Computed values

We ran r²SCAN+rVV10 on the reaction BH3(g) → BH2* + H* (dissociative adsorption; BH2 goes to the C atom and H to the Si atom) at an atom of a step's edge and a top atom bonded to it (bare Si and bare C) on otherwise hydrogen-covered (000-1) face of 4H-SiC with bilayer steps (surface cell area 2.62 nm²) and found that its length of the new B-C bond in the product is 1.53 Å and its length of the new H-Si bond in the product is 1.49 Å.